hexagonal cadmium(II) sulfide by HSE06 → calculated direct band gap 2.23 eV, calculated SOC-corrected band gap 2.21 eV [experiment: band gap = 2.42 eV (wurtzite, at Γ), band gap = 2.53 eV (hexagonal)]
NaHoGe$_2$Te$_4$ in No. 6 by HSE06 (remark: 4f levels left out) → calculated direct band gap 1.43 eV, calculated SOC-corrected band gap 1.20 eV
RbHoO$_2$ in No. 166 by HSE06 (remark: 4f levels left out) → calculated direct band gap 5.30 eV, calculated SOC-corrected band gap 5.05 eV
CsTlBr4 in P21/c by HSE06 → calculated direct band gap 2.84 eV
Hf$_6$O$_{11}$F$_2$ in No. 2 by HSE06 → calculated direct band gap 5.95 eV
La$_3$Al$_2$Se$_7$ in No. 143 by HSE06 → calculated direct band gap 1.98 eV, calculated SOC-corrected band gap 1.97 eV
Ba$_2$Al$_2$S$_5$ in No. 15 by HSE06 → calculated direct band gap 4.43 eV, calculated SOC-corrected band gap 4.31 eV, crystal density 3.44 g/cm3, E$_{compound}$ − E$_{competing}$ phases 2 meV per atom
beryllium diphosphide (BeP$_2$) in No. 15 by HSE06 → calculated direct band gap 1.65 eV
LiZn$_2$InSe$_4$ in No. 31 by HSE06 → calculated direct band gap 2.46 eV, crystal density 4.79 g/cm3, E$_{compound}$ − E$_{competing}$ phases 7 meV per atom
ordered Hg$_{0.5}$Zn$_{0.5}$SnP$_2$ in No. 121 by HSE06 → calculated direct band gap 0.77 eV, calculated SOC-corrected band gap 0.74 eV, crystal density 5.44 g/cm3, E$_{compound}$ − E$_{competing}$ phases 15 meV per atom
Mg$_3$Al$_2$O$_3$N$_2$ in No. 160 by HSE06+D3 → calculated direct band gap 5.64 eV, crystal density 3.49 g/cm3
RbCrTe2 in R-3m by r2SCANh → calculated direct band gap 1.44 eV, calculated SOC-corrected band gap 0.60 eV, crystal density 5.23 g/cm3, E$_{compound}$ − E$_{competing}$ phases -23 meV per atom